DFT results

[r2SCAN meta-GGA] α-Na2S2 (P-62m): magnetic moment = 0.00 μB/atom
[r2SCAN meta-GGA] YMnGe (P4/nmm): magnetic moment = 0.00 μB/atom
[PBE0] NaLi3Cl4 (Pm-3m): magnetic moment = 0.00 μB/atom
[r²SCAN+rVV10] RbLiCrO4 (P31c): magnetic moment = 0.00 μB/atom